DFT results

Task: estimate the r2SCAN+rVV10 result for BaTeCl6 (space group C2/m, No. 12).
Answer: computed minimum direct band gap with spin-orbit coupling 1.98 eV